Task: estimate the DFT (PBEsol) result for a neutral Sn antisite on the Ge site in La₂SnGe₂ [P4/mbm] (relative to the pure elements, supercell of 30 atoms).
Answer: formation energy 0.4 eV

Q: What does rev-vdW-DF2 give for MnGe₂Cl₆ [C2/m]?
A: The largest spin moment on one atom is 4.403 μB.

Q: What does rev-vdW-DF2 give for an ultrathin sheet of vanadyl difluoride [Imm2] (1 monolayer)?
A: The cleavage energy is 0.2 J/m².

Q: What does MVS give for a (11-20) slab of BaSrPdGa [R3m] (slab thickness = 6.7 Å)?
A: The density of states within about 0.2 eV of the Fermi level is 0.895 states/eV per atom.

Task: estimate the HSEsol result for Ge at the Ga position (8-fold site) in La₂Pt₄PdGa₃ [C222] (1-in-9 replacement) (remark: doubtful: the cells may differ in a second way, such as a distortion that only some of them made, so their differences needn't come from the stated change).
Answer: density of states within about 0.4 eV of the Fermi level 0.366 states/eV per atom

Q: What does hybrid DFT (HSE06) give for Zn at the Co position in CsCo₂Se₂ [I4/mmm] (25% Zn doping)?
A: The net spin moment of the cell is 7 μB and the largest spin moment on one atom is 2.289 μB.

Task: estimate the r2SCAN+D3(BJ)-ATM result for a (110) slab of Mg₂Y₃In [P4/mmm] (slab thickness = 5.3 Å).
Answer: density of states within about 0.2 eV of the Fermi level 1.414 states/eV per atom

Task: estimate the r2SCAN+rVV10 result for a neutral Y vacancy (next to 3 As, 1 P and 2 Se) in Y₈As₄PSe₃ [R-3m] (relative to the pure elements, supercell of 32 atoms).
Answer: formation energy 3.6 eV

Q: What does hybrid DFT (HSE06) give for Ti at the Sc position in Y₂ScAlO₆ [R-3] (1-in-4 replacement)?
A: The calculated widest gap near the Fermi level is 2.930 eV, the calculated gap between filled and empty levels is 2.846 eV, the net spin moment of the cell is 1 μB and the largest spin moment on one atom is 0.672 μB.

Q: What does MS0 give for BaZnAlSi₂ [I-4m2]?
A: The density of states within about 0.2 eV of the Fermi level is 0.350 states/eV per atom.

Task: estimate the DFT (LDA) result for an ultrathin sheet of In₄S₂Se₃Te [Pm] (1 monolayer) (remark: doubtful).
Answer: electron affinity 5.6 eV

Q: What does vdW-DF3-opt1 give for a neutral Sb antisite on the As site (site 3 of 5) in Ga₂Al₆As₅Sb₃ [Cm] (relative to the pure elements, supercell of 48 atoms) (remark: doubtful: it includes the strain energy of another functional's geometry)?
A: The formation energy is 0.6 eV.

Task: estimate the DFT (LDA) result for an ultrathin sheet of NbFe₂Te₃ [P2₁/m] (1 monolayer) (remark: doubtful: it includes the strain energy of another functional's geometry).
Answer: formation energy -0.1 eV per atom

Q: What does r2SCAN+SOC give for a (110) slab of CaMgY₂ [P4/mmm] (slab thickness = 5.3 Å)?
A: The work function is 3.1 eV.

Task: estimate the DFT (r2SCAN) result for Se substituting for S in Ba2S [P4/nmm] (1 in 8).
Answer: lattice constant a 4.571 Å, lattice constant c 12.84 Å, mean distance from the doped site to its 6 nearest neighbours 3.266 Å and change in volume per atom 1.014 %

Task: estimate the hybrid DFT (HSE06) result for Cs3Rb2AuBi2 [R-3m].
Answer: calculated smallest direct gap 1.284 eV

Task: estimate the DFT (PBEsol) result for Ti₆RuFe [I4/mmm].
Answer: formation energy -0.3 eV per atom

Task: estimate the hybrid DFT (HSE06) result for ruthenium monoboride [Immm].
Answer: density of states within about 0.4 eV of the Fermi level 0.233 states/eV per atom

Q: What does r2SCAN+rVV10 give for Sb at the Ni position in 2H-barium nickelate [P6₃/mmc] (1-in-12 replacement)?
A: The calculated widest gap near the Fermi level is 1.354 eV and the calculated gap between filled and empty levels is 0.000 eV.

Task: estimate the DFT (r2SCAN) result for Pt₂AuCuPd₄ [I4/mmm].
Answer: volume 15 Å³ per atom

Task: estimate the DFT (r2SCAN) result for a (100) slab of CaPtCuGa₂ [I-4m2] (slab thickness = 4.1 Å).
Answer: work function 3.8 eV

Q: What does DFT (r2SCAN) give for the (010) surface of HfTiBi [Pnma] (7.6 Å film)?
A: The density of states within about 0.2 eV of the Fermi level is 1.143 states/eV per atom.

Task: estimate the DFT (LDA) result for L21 MnCo₂Si.
Answer: density of states within about 0.4 eV of the Fermi level 0.507 states/eV per atom, spin polarisation near the Fermi level 22.40 % and largest spin moment on one atom 2.803 μB
As measured, MnCo2Si (Fm-3m) has an ordered moment of 3.57 μB (Heusler, for Mn).

Q: What does DFT (PBEsol) give for Ir₂Cu₂SO₅ [Cm]?
A: The volume is 12 Å³ per atom.

Q: What does DFT (PBEsol) give for a neutral Ba vacancy (11-fold site) in Ba₆RhSb₂ [P31m] (relative to the pure elements, supercell of 27 atoms) (remark: doubtful: a label or description may not fit the structure that was computed)?
A: The formation energy is 0.6 eV.

Task: estimate the r2SCAN+D3(BJ)-ATM result for a neutral Pt vacancy in Cr3Si-type Ta₃Pt (supercell size: 32 atoms).
Answer: density of states within about 0.4 eV of the Fermi level 0.884 states/eV per atom

Task: estimate the DFT (PBEsol) result for Sc₂IrNi₂Pt [C2/m].
Answer: calculated band gap 0.0 eV

Task: estimate the DFT (LDA) result for Bi substituting for Te (site 3 of 7) in Cd3Zn4Te7 [P1] (1 in 14) (remark: doubtful: it includes the strain energy of another functional's geometry).
Answer: substitution energy 1.7 eV

Task: estimate the r2SCAN+rVV10 result for a neutral Se vacancy (next to 1 Mo and 2 Ta) in TaMo₂ReSe₈ [Pmm2] (supercell size: 24 atoms).
Answer: density of states within about 0.4 eV of the Fermi level 0.280 states/eV per atom, spin polarisation near the Fermi level -1.63 %, net spin moment of the cell 1.123 μB and largest spin moment on one atom 0.333 μB

Q: What does DFT (r2SCAN) give for a (110) slab of MoNi₂Zn [P4/mmm] (slab thickness = 9.3 Å)?
A: The calculated band gap is 0.0 eV.

Q: What does MACE-MPA-0 (machine-learned potential) give for Pd₇Au₃ [C2/m]?
A: The lowest optical phonon at the zone centre (negative if imaginary) is 61.90 cm⁻¹.

Task: estimate the DFT (LDA) result for Mo₃SnS₇Te [P3m1].
Answer: density of states within about 0.4 eV of the Fermi level 0.106 states/eV per atom